First-principles data

## amorphous Ga2O3, Ga atom (with a share of the trapped electrons; neighbours O at 1.82, 1.90 and 2.01 Å; nearest metal Ga at 2.48 Å; 1.53 Å from the defect) at an O vacancy with one H 2.6 Å away (charge -1; as H on metal; the missing O was bonded to 4 Ga; the metals nearest to the vacant site are Ga at 1.5 Å, Ga at 1.8 Å, Ga at 2.3 Å, Ga at 2.3 Å and Ga at 3.3 Å)
HSE06 ΔSCF on r²SCAN geometries results
remark: not checked against measurements; a learned potential made the glass; metals trap two of the electrons; without the cell's charged background, about 0.2 eV higher per unit of positive charge
Ga 2p core-level shift (CLS) from the mean Ga binding energy in the pristine film: -0.95 eV

## clean GaAs(001)-c(4×4)β surface, neutral Mg atom on Ga's site, 1.28 nm² slab cell
HSE06-D3(BJ)//r²SCAN+rVV10 results
remark: r2SCAN+rVV10 missed its lab check; its electronic state is in doubt; may include the trapping of the dopant's carrier
segregation energy, atomic layer 9 → atomic layer 5 (negative values favor segregation): -0.15 eV
segregation energy from the ninth to the seventh atomic layer (negative if favourable): -0.03 eV